Simulation summary

According to G0W0@r²SCAN, α-lithium aluminate (gap: G0W0, wavelength: 150, thickness: 500) has a calculated G0W0 band gap to which the spectrum is shifted of 10.10 eV.